DFT results

CmI3 (space group R-3)
functional: r2SCAN+rVV10
absolute local spin moment on curium including SOC: 6.66 μB